First-principles data

orthorhombic Rb2AsPSe6 [Imm2] was studied in r2SCANh+SOC (remark: doubtful: it includes the strain energy of another functional's geometry), where its mixing energy relative to RbPSe3 and RbAsSe3 in the Immm structure equals 1.116 meV per atom.